Relaxed structures from a DFT study of these cases:
- O on N's site with added H near the interface of Al2SiO5 on GaN(0001)
- O on N's site near the interface of Al2SiO5 on GaN(0001)

They can include metastable forms and reference structures, such as a clean host or a free molecule. Learned potentials proposed many of the starting structures, and made any amorphous part.

A periodic cell (Al30Ga75H5N74O77Si15), relaxed in r2SCAN:
276
Lattice="11.4785 0 0 -0.4415 11.47 0 0.5053 -0.5656 23.5528" pbc="T T T"
N 3.591 0.918 0.012
N 0.475 1.663 0.046
N 10.282 7.833 0.038
N 7.251 8.588 0.014
N 0.993 10.124 0.017
N 2.699 3.953 0.083
N 8.08 5.54 0.074
N 9.376 10.863 0.053
Ga 8.461 0.718 0.495
Ga 5.386 1.484 0.492
Ga 3.642 7.512 0.502
Ga 5.87 9.825 0.52
Ga 10.692 2.998 0.645
Ga 7.573 3.724 0.554
Ga 4.512 4.505 0.58
Ga 1.421 5.283 0.629
Ga 9.88 5.996 0.603
Ga 6.701 6.817 0.613
Ga 0.586 8.312 0.624
Ga 2.823 10.544 0.553
Ga 2.25 2.181 0.687
Ga 8.943 9.07 0.706
Ga -0.338 11.377 0.68
N 8.474 0.685 2.476
N 5.392 1.43 2.478
N 7.596 3.729 2.521
N 3.618 7.523 2.484
N 5.888 9.88 2.47
N 2.761 10.593 2.516
N 2.301 2.171 2.617
N 10.695 2.974 2.592
N 4.514 4.482 2.552
N 1.433 5.279 2.582
N 9.828 6.029 2.564
N 6.725 6.802 2.573
N 0.563 8.303 2.55
N 8.96 9.09 2.624
N -0.362 11.387 2.589
Ga 4.124 9.303 3.06
Ga 0.974 10.101 3.147
Ga 6.72 0.176 3.156
Ga 3.644 0.889 3.191
Ga 0.53 1.69 3.242
Ga 8.915 2.462 3.173
Ga 5.831 3.211 3.168
Ga 2.755 3.98 3.199
Ga 11.147 4.761 3.214
Ga 8.048 5.518 3.179
Ga 4.948 6.275 3.169
Ga 1.893 7.055 3.22
Ga 10.284 7.805 3.228
Ga 7.168 8.585 3.191
Ga 9.352 10.891 3.213
N 4.184 9.286 4.968
N 6.723 0.179 5.125
N 8.929 2.461 5.133
N 5.823 3.2 5.132
N 8.05 5.513 5.14
N 4.948 6.273 5.132
N 7.182 8.582 5.149
N 0.906 10.118 5.058
N 3.616 0.841 5.183
N 0.54 1.692 5.194
N 2.746 3.958 5.164
N 11.151 4.756 5.162
N 1.882 7.065 5.172
N 10.283 7.821 5.179
N 9.359 10.891 5.164
Ga 2.746 10.445 5.612
Ga 5.841 9.854 5.748
Ga 11.575 -0.096 5.806
Ga 8.482 0.687 5.789
Ga 5.374 1.419 5.787
Ga 2.317 2.168 5.821
Ga 10.693 2.976 5.788
Ga 7.593 3.726 5.763
Ga 4.512 4.498 5.775
Ga 1.443 5.271 5.789
Ga 9.823 6.035 5.774
Ga 6.709 6.793 5.758
Ga 3.658 7.594 5.786
Ga 0.579 8.366 5.823
Ga 8.94 9.093 5.787
H 2.564 9.397 6.761
N 8.492 0.688 7.745
N 5.37 1.461 7.744
N 10.7 2.978 7.744
N 7.602 3.736 7.721
N 4.504 4.508 7.733
N 1.435 5.29 7.743
N 9.834 6.044 7.722
N 6.706 6.801 7.715
N 8.922 9.102 7.749
N 5.781 9.88 7.723
N 11.589 -0.095 7.792
N 2.306 2.21 7.801
N 3.663 7.559 7.756
N 0.563 8.384 7.798
Ga 8.054 5.541 8.306
Ga 6.709 0.196 8.351
Ga 0.523 1.701 8.413
Ga 8.936 2.477 8.376
Ga 5.831 3.256 8.371
Ga 2.748 4.026 8.4
Ga 11.153 4.766 8.361
Ga 4.952 6.276 8.409
Ga 1.892 7.074 8.393
Ga 10.268 7.83 8.37
Ga 7.138 8.59 8.351
O 2.742 10.734 8.351
Ga 9.351 10.874 8.424
Ga 3.662 1.05 8.545
Ga 4.068 9.313 8.471
Ga 0.943 10.139 8.563
N 8.074 5.56 10.235
N 6.705 0.235 10.276
N 8.945 2.499 10.339
N 5.819 3.276 10.321
N 11.165 4.764 10.315
N 1.896 7.072 10.334
N 10.305 7.822 10.312
N 7.14 8.582 10.294
N 0.502 1.702 10.381
N 2.737 4.028 10.372
N 4.94 6.264 10.369
N 4.079 9.294 10.421
N 9.308 10.87 10.409
N 3.648 0.987 10.496
N 0.952 10.175 10.562
Ga 2.269 2.249 10.946
Ga 7.601 3.809 10.857
Ga 9.828 6.049 10.858
Ga 6.718 6.79 10.89
Ga 5.847 9.89 10.917
Ga 8.435 0.723 10.969
Ga 5.427 1.488 10.992
Ga 10.691 3.017 10.988
Ga 1.428 5.32 10.969
Ga 0.576 8.321 10.984
Ga 8.905 9.029 11.005
Ga 11.473 -0.049 11.091
Ga 4.502 4.517 11.057
Ga 3.644 7.525 11.138
Ga 2.818 10.614 11.121
H 9 8.677 12.488
O 6.02 10.382 12.617
O 7.578 3.852 12.706
O 9.791 5.701 12.708
O 6.838 6.427 12.679
O 8.35 1.102 12.84
O 5.471 1.839 12.842
O 2.208 2.141 12.801
O 0.975 8.161 12.79
O 11.076 0.391 12.933
O 11.077 3.172 12.899
O 4.159 4.169 12.924
O 1.181 5.458 12.873
O 3.573 7.065 12.912
O 3.307 10.434 12.895
Al 7.127 2.287 13.429
Al 0.593 1.803 13.548
Al 11.13 4.848 13.499
Al 8.189 5.453 13.511
Al 3.864 2.255 13.623
Al 2.142 6.67 13.802
Al 9.494 0.195 13.902
O 8.134 10.103 14.028
Si 6.447 10.096 14.106
Si 0.552 8.827 14.207
Al 6.341 7.059 14.283
O 1.326 10.219 14.446
Si 2.869 10.802 14.385
Si 4.272 4.779 14.455
O 10.489 8.892 14.473
O 8.117 7.05 14.625
O 5.927 8.666 14.622
O 3.452 0.902 14.652
O 8.759 4.494 14.877
O 5.558 5.611 14.851
Al 8.832 8.643 14.86
O 7.132 2.417 15.098
O 4.086 3.266 15.15
O 2.943 5.524 15.111
O 1.154 7.554 15.113
O 6.472 -0.264 15.169
O 0.765 1.743 15.221
O 11.196 5.253 15.277
O 9.717 0.76 15.483
O 3.548 10.284 15.849
Si 9.762 4.762 16.037
O 8.634 9.239 16.434
Al 0.095 6.758 16.453
Al 1.054 0.821 16.587
Si 6.668 2.448 16.585
Al 5.607 -0.36 16.656
O 5.297 1.534 16.841
Al 3.613 2.413 16.761
O 10.102 3.372 16.859
O 0.754 10.575 16.881
Al 9.485 1.384 17.025
O 1.778 3.518 16.973
Al 2.782 5.056 16.976
O 9.694 6.119 16.964
O 6.607 3.902 17.228
O 2.681 0.982 17.31
O 1.462 6.185 17.434
O 11.151 8.15 17.424
Al 2.652 10.643 17.399
O 7.762 1.605 17.53
Al 0.238 3.244 17.701
O 3.892 6.618 17.691
O 6.71 6.793 17.731
O 4.006 3.894 17.763
Si 8.141 9.708 17.842
O 6.527 10.132 17.758
O 11.306 1.394 17.892
Si 0.385 9.427 17.985
O 9.356 -0.273 18.245
Al 8.429 6.739 18.235
O 2.022 9.063 18.204
O 4.207 10.816 18.22
Si 5.32 6.903 18.523
Al 2.414 7.333 18.453
Al 5.561 4.081 18.602
O 8.433 8.45 18.835
O 11.316 4.103 19.16
Al 5.439 10.068 19.216
O 11.235 10.202 19.218
Al 10.741 0.157 19.259
O 8.819 5.302 19.269
O 4.957 8.307 19.279
Al 7.541 1.723 19.384
O 9.167 2.535 19.425
O 5.386 5.587 19.548
O 6.198 2.809 19.637
Si 9.756 4.081 19.657
O 7.089 0.076 19.958
O 2.072 6.956 20.053
O 10.68 0.899 20.911
O 5.356 10.019 21.077
O 1.744 -0.38 21.286
O 7.673 1.966 21.337
O 1.422 2.558 21.29
O 10.117 3.8 21.285
O 2.337 4.711 21.292
O 9.395 7.291 21.265
O 6.364 7.485 21.323
O 2.937 9.044 21.344
O 8.047 9.851 21.33
O 4.615 2.6 21.416
O 0.275 6.002 21.448
O 0.24 8.629 21.428
Al 9.438 2.133 21.55
Si 6.246 2.924 21.511
O 6.711 4.464 21.489
Al 5.683 5.862 21.496
Si 2.434 6.336 21.487
O 4.063 6.668 21.493
Al 4.615 8.426 21.502
Si 6.761 10.799 21.468
Al 0.463 4.219 21.555
Al 0.836 0.985 21.747
Al 7.941 8.128 21.666
Al 3.054 3.192 21.788
Si 10.876 7.298 21.834
Si 1.522 9.58 21.794
H 4.051 0.37 22.544
H 8.545 4.982 22.607
H 9.866 10.22 22.587
N 7.185 -0.344 23.239
N 2.318 6.505 23.347
N 9.47 1.927 23.438
N 6.32 2.68 23.416
N 11.698 4.16 23.504
N 5.486 5.698 23.511
N 4.64 8.723 23.473

A periodic cell (Al30Ga75H5N74O77Si15), relaxed in r2SCAN:
276
Lattice="11.4785 0 0 -0.4415 11.47 0 0.5053 -0.5656 23.5528" pbc="T T T"
N 3.595 0.92 0.008
N 0.475 1.66 0.044
N 10.288 7.841 0.041
N 7.249 8.604 0.016
N 1.001 10.131 0.021
N 2.701 3.958 0.064
N 8.084 5.547 0.055
N 9.389 10.868 0.058
Ga 8.467 0.719 0.489
Ga 5.394 1.49 0.476
Ga 7.577 3.73 0.538
Ga 3.644 7.526 0.514
Ga 5.862 9.831 0.536
Ga 10.694 3 0.636
Ga 4.513 4.508 0.557
Ga 1.419 5.285 0.608
Ga 9.885 5.998 0.59
Ga 6.711 6.824 0.598
Ga 0.589 8.326 0.633
Ga 2.825 10.551 0.565
Ga 2.25 2.188 0.668
Ga 8.945 9.077 0.702
Ga -0.325 11.375 0.7
N 8.483 0.683 2.469
N 5.409 1.44 2.457
N 7.606 3.737 2.503
N 4.517 4.485 2.53
N 3.626 7.549 2.518
N 5.866 9.878 2.502
N 2.765 10.614 2.536
N 2.298 2.186 2.595
N 10.698 2.974 2.581
N 1.431 5.283 2.561
N 9.836 6.032 2.551
N 6.74 6.806 2.557
N 0.568 8.325 2.568
N 8.958 9.095 2.621
N -0.338 11.372 2.619
Ga 5.843 3.22 3.145
Ga 4.968 6.271 3.123
Ga 4.101 9.338 3.123
Ga 6.728 0.184 3.15
Ga 3.657 0.926 3.164
Ga 0.535 1.694 3.236
Ga 8.919 2.462 3.162
Ga 2.757 3.989 3.175
Ga 11.148 4.759 3.202
Ga 8.059 5.519 3.165
Ga 1.883 7.049 3.197
Ga 10.28 7.808 3.214
Ga 7.169 8.589 3.185
Ga 1.008 10.106 3.209
Ga 9.359 10.892 3.213
N 6.733 0.178 5.118
N 3.644 0.93 5.14
N 8.932 2.46 5.122
N 5.844 3.221 5.111
N 2.749 3.981 5.141
N 8.061 5.519 5.13
N 4.984 6.258 5.099
N 7.17 8.588 5.146
N 4.099 9.341 5.11
N 0.546 1.687 5.186
N 11.152 4.753 5.153
N 1.881 7.048 5.156
N 10.28 7.821 5.168
N 0.999 10.109 5.177
N 9.377 10.884 5.163
Ga 3.685 7.53 5.633
Ga 4.517 4.488 5.749
Ga 6.732 6.796 5.748
Ga 2.774 10.616 5.715
Ga 11.582 -0.094 5.824
Ga 8.496 0.687 5.785
Ga 5.407 1.448 5.764
Ga 2.313 2.202 5.799
Ga 10.693 2.97 5.781
Ga 7.607 3.732 5.755
Ga 1.437 5.259 5.782
Ga 9.828 6.03 5.771
Ga 0.561 8.327 5.812
Ga 8.938 9.096 5.787
Ga 5.852 9.868 5.769
H 2.799 8.36 7.33
N 8.505 0.692 7.74
N 5.38 1.463 7.721
N 10.696 2.966 7.737
N 7.597 3.74 7.716
N 4.484 4.523 7.713
N 1.422 5.252 7.742
N 9.826 6.037 7.721
N 6.68 6.815 7.712
N 3.524 7.704 7.682
N 8.936 9.095 7.748
N 5.848 9.888 7.735
N 11.578 -0.104 7.798
N 2.302 2.193 7.777
N 0.58 8.345 7.788
O 2.766 10.617 7.789
Ga 8.05 5.535 8.309
Ga 6.735 0.22 8.354
Ga 3.653 0.982 8.441
Ga 0.519 1.69 8.411
Ga 8.935 2.476 8.378
Ga 5.827 3.251 8.362
Ga 2.74 3.994 8.407
Ga 11.132 4.739 8.368
Ga 4.994 6.221 8.425
Ga 10.262 7.82 8.373
Ga 7.173 8.589 8.372
Ga 9.348 10.871 8.438
Ga 1.789 6.977 8.48
Ga 4.185 9.387 8.526
Ga 0.934 10.118 8.531
N 8.063 5.557 10.238
N 6.715 0.234 10.278
N 8.942 2.497 10.342
N 5.807 3.273 10.311
N 11.163 4.753 10.323
N 10.309 7.811 10.315
N 7.146 8.576 10.313
N 3.637 0.908 10.398
N 0.495 1.688 10.377
N 2.736 4 10.377
N 4.923 6.273 10.355
N 1.89 7.039 10.376
N 4.085 9.304 10.428
N 9.31 10.858 10.424
N 0.981 10.164 10.528
Ga 2.276 2.2 10.911
Ga 7.593 3.8 10.858
Ga 9.824 6.038 10.867
Ga 6.717 6.79 10.903
Ga 5.872 9.9 10.941
Ga 8.443 0.724 10.981
Ga 5.406 1.472 10.954
Ga 10.689 3.004 10.998
Ga 1.423 5.275 11.009
Ga 0.571 8.317 10.994
Ga 8.917 9.02 11.026
Ga 11.479 -0.061 11.092
Ga 4.491 4.503 11.065
Ga 3.635 7.523 11.154
Ga 2.811 10.596 11.158
H 8.996 8.64 12.504
O 6.008 10.398 12.637
O 7.561 3.846 12.707
O 9.781 5.687 12.715
O 6.816 6.414 12.686
O 5.447 1.83 12.81
O 2.223 2.103 12.771
O 0.97 8.166 12.798
O 11.075 0.385 12.94
O 8.345 1.103 12.85
O 11.087 3.165 12.907
O 4.152 4.172 12.934
O 1.175 5.451 12.9
O 3.57 7.068 12.924
O 3.311 10.403 12.914
Al 7.104 2.277 13.417
Al 0.605 1.791 13.541
Al 11.119 4.838 13.515
Al 8.177 5.441 13.517
Al 3.858 2.248 13.621
Al 2.142 6.665 13.821
Al 9.493 0.2 13.911
O 8.134 10.105 14.032
Si 6.447 10.099 14.122
Si 0.548 8.827 14.218
Al 6.334 7.055 14.294
Si 2.868 10.793 14.4
Si 4.269 4.772 14.468
O 10.486 8.882 14.49
O 1.322 10.219 14.456
O 3.458 0.891 14.649
O 8.111 7.044 14.624
O 5.927 8.665 14.627
O 8.756 4.484 14.882
O 5.554 5.606 14.865
Al 8.826 8.639 14.863
O 7.092 2.42 15.085
O 2.944 5.523 15.124
O 1.155 7.554 15.122
O 6.473 -0.264 15.187
O 0.783 1.746 15.213
O 4.075 3.258 15.153
O 11.188 5.256 15.289
O 9.722 0.767 15.491
O 3.544 10.28 15.863
Si 9.753 4.764 16.045
O 8.619 9.237 16.436
Al 0.089 6.758 16.461
Al 1.046 0.82 16.584
Si 6.654 2.45 16.579
Al 5.601 -0.354 16.67
O 5.285 1.538 16.85
Al 3.601 2.419 16.772
O 10.102 3.375 16.865
O 0.745 10.576 16.886
Al 9.48 1.394 17.032
O 1.78 3.519 16.982
Al 2.78 5.062 16.987
O 9.681 6.122 16.967
O 6.604 3.906 17.221
O 2.673 0.983 17.312
O 1.455 6.187 17.442
O 11.144 8.15 17.43
Al 2.645 10.646 17.41
O 7.752 1.605 17.519
Al 0.239 3.245 17.707
O 3.885 6.623 17.693
O 6.703 6.798 17.728
O 4.005 3.901 17.767
Si 8.133 9.711 17.845
O 6.519 10.135 17.764
O 11.305 1.397 17.892
Si 0.377 9.428 17.99
O 9.349 -0.269 18.246
Al 8.42 6.743 18.238
O 2.014 9.068 18.21
O 4.199 10.823 18.232
Si 5.315 6.91 18.522
Al 2.409 7.339 18.456
Al 5.564 4.09 18.598
O 8.425 8.452 18.838
O 11.316 4.11 19.163
Al 5.433 10.073 19.223
O 11.225 10.202 19.222
Al 10.736 0.159 19.258
O 8.813 5.304 19.268
O 4.952 8.312 19.279
Al 7.541 1.725 19.377
O 9.17 2.535 19.398
O 5.384 5.594 19.547
O 6.204 2.818 19.63
Si 9.751 4.081 19.649
O 7.082 0.083 19.957
O 2.069 6.967 20.057
O 10.679 0.902 20.907
O 5.359 10.021 21.081
O 1.748 -0.376 21.281
O 7.68 1.977 21.324
O 1.421 2.559 21.28
O 10.11 3.799 21.276
O 2.334 4.718 21.284
O 9.395 7.301 21.271
O 6.364 7.493 21.325
O 2.941 9.052 21.345
O 8.052 9.86 21.322
O 4.616 2.606 21.4
O 0.272 6.008 21.447
O 0.244 8.637 21.432
Al 9.442 2.132 21.55
Si 6.248 2.931 21.499
Al 0.46 4.222 21.538
O 6.707 4.474 21.485
Al 5.681 5.871 21.494
Si 2.432 6.343 21.488
O 4.062 6.674 21.495
Al 4.616 8.432 21.509
Si 6.764 10.803 21.467
Al 0.837 0.986 21.744
Al 7.941 8.14 21.666
Al 3.054 3.196 21.77
Si 10.878 7.307 21.836
Si 1.527 9.587 21.797
H 4.052 0.358 22.539
H 8.553 4.989 22.587
H 9.897 10.227 22.591
N 7.189 -0.342 23.236
N 9.472 1.927 23.431
N 6.323 2.686 23.398
N 2.318 6.514 23.352
N 11.697 4.16 23.487
N 5.485 5.71 23.514
N 4.639 8.73 23.479

A periodic cell (Al30Ga75H5N74O77Si15, charge +1, net moment 1 μB), relaxed in r2SCAN:
276
Lattice="11.4785 0 0 -0.4415 11.47 0 0.5053 -0.5656 23.5528" pbc="T T T"
N 3.593 0.917 0.011
N 0.473 1.662 0.045
N 7.235 8.597 0.017
N 0.998 10.123 0.042
N 2.702 3.949 0.061
N 8.069 5.54 0.055
N 10.286 7.835 0.059
N 9.381 10.87 0.051
Ga 8.457 0.719 0.489
Ga 5.389 1.488 0.482
Ga 7.569 3.723 0.539
Ga 3.652 7.523 0.494
Ga 5.854 9.828 0.539
Ga 10.687 2.997 0.63
Ga 4.51 4.505 0.563
Ga 1.413 5.268 0.587
Ga 9.875 5.975 0.558
Ga 6.701 6.819 0.603
Ga 0.588 8.317 0.644
Ga 2.835 10.546 0.55
Ga 2.248 2.183 0.669
Ga 8.928 9.083 0.68
Ga -0.336 11.38 0.684
N 8.475 0.679 2.474
N 5.403 1.437 2.469
N 7.597 3.726 2.508
N 4.512 4.487 2.541
N 1.427 5.256 2.545
N 9.819 6 2.525
N 3.644 7.551 2.5
N 5.85 9.875 2.514
N 2.778 10.614 2.53
N 2.296 2.176 2.601
N 10.691 2.969 2.581
N 6.733 6.801 2.567
N 0.562 8.314 2.627
N 8.93 9.106 2.601
N -0.353 11.382 2.608
Ga 1.94 6.996 3.138
Ga 10.2 7.778 3.125
Ga 4.093 9.326 3.145
Ga 1.018 10.158 3.145
Ga 6.721 0.179 3.157
Ga 3.658 0.925 3.173
Ga 0.529 1.699 3.238
Ga 8.912 2.458 3.163
Ga 5.836 3.218 3.153
Ga 2.759 3.976 3.181
Ga 11.144 4.75 3.195
Ga 8.042 5.504 3.165
Ga 4.963 6.271 3.155
Ga 7.149 8.586 3.188
Ga 9.349 10.893 3.21
N 6.727 0.174 5.127
N 8.93 2.455 5.125
N 5.836 3.22 5.118
N 2.748 3.975 5.148
N 11.151 4.751 5.148
N 8.05 5.511 5.13
N 4.952 6.281 5.124
N 1.906 7.013 5.12
N 10.209 7.796 5.106
N 7.159 8.587 5.149
N 4.078 9.335 5.136
N 3.634 0.918 5.156
N 0.543 1.678 5.193
Ga 0.529 8.278 5.221
N 0.993 10.116 5.155
N 9.377 10.88 5.164
Ga 2.771 10.606 5.734
Ga 11.572 -0.096 5.839
Ga 8.49 0.686 5.789
Ga 5.404 1.448 5.771
Ga 2.312 2.2 5.808
Ga 10.69 2.967 5.784
Ga 7.601 3.725 5.761
Ga 4.516 4.499 5.767
Ga 1.434 5.244 5.795
Ga 9.814 6.006 5.77
Ga 6.716 6.79 5.76
Ga 3.659 7.554 5.788
Ga 8.918 9.103 5.786
Ga 5.841 9.863 5.78
H 0.834 8.7 7.076
N 8.509 0.686 7.743
N 5.387 1.454 7.724
N 10.704 2.986 7.738
N 7.611 3.734 7.718
N 4.508 4.509 7.725
N 1.445 5.285 7.746
N 9.85 6.052 7.714
N 6.714 6.798 7.715
N 3.648 7.567 7.74
N 8.946 9.1 7.742
N 5.823 9.872 7.741
N 11.59 -0.094 7.814
N 2.309 2.196 7.784
O 2.745 10.617 7.803
N 0.626 8.414 8.029
Ga 8.062 5.534 8.312
Ga 6.731 0.199 8.354
Ga 3.668 0.991 8.446
Ga 0.52 1.716 8.417
Ga 8.943 2.476 8.384
Ga 5.837 3.255 8.368
Ga 2.762 4.007 8.407
Ga 11.161 4.764 8.374
Ga 4.965 6.268 8.409
Ga 10.251 7.824 8.389
Ga 7.167 8.576 8.364
Ga 9.351 10.873 8.448
Ga 1.945 7.017 8.463
Ga 4.13 9.279 8.469
Ga 0.961 10.236 8.668
N 8.086 5.552 10.237
N 6.72 0.229 10.272
N 8.955 2.492 10.344
N 5.822 3.267 10.314
N 11.178 4.759 10.322
N 10.322 7.817 10.319
N 7.156 8.569 10.3
N 3.646 0.907 10.394
N 0.503 1.694 10.379
N 2.75 4 10.375
N 4.947 6.26 10.368
N 1.915 7.042 10.376
N 4.076 9.3 10.398
N 9.32 10.858 10.427
N 0.992 10.192 10.608
Ga 2.287 2.205 10.912
Ga 7.607 3.8 10.863
Ga 9.839 6.04 10.876
Ga 6.729 6.779 10.901
Ga 5.867 9.887 10.911
Ga 8.444 0.719 10.984
Ga 5.42 1.471 10.954
Ga 10.699 3.014 11.002
Ga 1.441 5.285 11.007
Ga 0.593 8.309 11.001
Ga 8.915 9.019 11.031
Ga 11.472 -0.041 11.125
Ga 4.51 4.506 11.066
Ga 3.659 7.514 11.16
Ga 2.846 10.596 11.183
H 9.006 8.644 12.507
O 6.045 10.363 12.611
O 7.575 3.843 12.709
O 9.798 5.687 12.718
O 6.845 6.415 12.686
O 8.352 1.096 12.849
O 5.458 1.822 12.806
O 2.236 2.091 12.767
O 0.982 8.161 12.798
O 11.104 3.169 12.903
O 4.162 4.165 12.931
O 1.192 5.451 12.898
O 3.588 7.071 12.932
O 3.353 10.402 12.927
O 11.082 0.392 12.951
Al 7.114 2.274 13.419
Al 11.136 4.841 13.522
Al 8.195 5.438 13.526
Al 0.618 1.797 13.55
Al 3.871 2.244 13.624
Al 2.159 6.663 13.826
Al 9.497 0.2 13.923
O 8.146 10.102 14.042
Si 6.457 10.089 14.11
Si 0.561 8.826 14.219
Al 6.349 7.051 14.293
O 1.339 10.218 14.445
Si 2.885 10.791 14.407
Si 4.282 4.768 14.467
O 10.498 8.883 14.485
O 8.126 7.038 14.633
O 5.938 8.66 14.627
O 3.468 0.891 14.652
O 8.787 4.475 14.882
O 5.572 5.598 14.857
Al 8.84 8.635 14.872
O 7.11 2.419 15.086
O 2.957 5.519 15.125
O 1.171 7.556 15.122
O 6.47 -0.267 15.163
O 0.8 1.757 15.22
O 4.088 3.254 15.152
O 11.206 5.26 15.294
O 9.736 0.78 15.494
O 3.556 10.278 15.867
Si 9.773 4.768 16.054
O 8.639 9.229 16.446
Al 0.101 6.766 16.461
Al 1.065 0.842 16.597
Si 6.675 2.451 16.581
Al 5.617 -0.361 16.661
O 5.308 1.536 16.849
Al 3.631 2.415 16.774
O 10.117 3.394 16.901
O 0.758 10.592 16.886
Al 9.498 1.392 17.041
O 1.778 3.527 17.009
Al 2.785 5.06 16.991
O 9.694 6.131 16.969
O 6.624 3.907 17.224
O 2.693 0.992 17.32
O 1.462 6.19 17.445
O 11.157 8.162 17.425
Al 2.659 10.653 17.413
O 7.771 1.608 17.525
O 3.891 6.628 17.699
O 6.707 6.803 17.735
Al 0.248 3.257 17.75
O 4.021 3.903 17.759
Si 8.144 9.71 17.85
O 6.53 10.133 17.758
O 11.314 1.404 17.908
Si 0.39 9.439 17.986
O 9.362 -0.269 18.249
Al 8.427 6.75 18.235
O 2.026 9.075 18.21
O 4.215 10.827 18.229
Si 5.319 6.912 18.528
Al 2.413 7.345 18.455
Al 5.577 4.092 18.596
O 8.43 8.455 18.851
O 11.326 4.101 19.229
Al 5.445 10.077 19.222
O 11.243 10.206 19.227
Al 10.746 0.156 19.264
O 8.817 5.311 19.269
O 4.955 8.313 19.296
Al 7.541 1.718 19.377
O 9.166 2.537 19.429
O 6.207 2.814 19.632
O 5.387 5.593 19.551
Si 9.739 4.086 19.672
O 7.091 0.072 19.955
O 2.068 6.972 20.057
O 10.679 0.9 20.914
O 5.356 10.025 21.085
O 1.75 -0.38 21.305
O 7.666 1.956 21.336
O 1.425 2.552 21.27
O 10.085 3.81 21.301
O 2.333 4.715 21.284
O 9.395 7.292 21.292
O 6.36 7.484 21.325
O 8.05 9.858 21.337
O 4.615 2.592 21.401
O 0.237 8.639 21.449
O 2.938 9.044 21.362
Al 9.431 2.131 21.547
Si 6.243 2.921 21.497
Al 0.455 4.215 21.495
O 6.705 4.464 21.488
Al 5.677 5.861 21.488
O 0.285 6.013 21.46
Si 2.422 6.341 21.486
O 4.055 6.668 21.504
Al 4.618 8.426 21.49
Si 6.762 10.803 21.472
Al 0.836 0.986 21.743
Al 7.934 8.135 21.661
Al 3.054 3.19 21.764
Si 10.88 7.305 21.846
Si 1.525 9.582 21.808
H 4.054 0.363 22.543
H 8.52 4.977 22.587
H 9.882 10.239 22.583
N 7.183 -0.348 23.249
N 9.464 1.924 23.435
N 6.316 2.681 23.407
N 2.317 6.508 23.367
N 11.694 4.148 23.469
N 5.485 5.7 23.513
N 4.641 8.727 23.473
